rhombohedral Sn2GeSi5 in R3m, rhombohedral by PBEsol -> mean density of states in a window of roughly ±0.4 eV centred on EF 0.080 states/eV per atom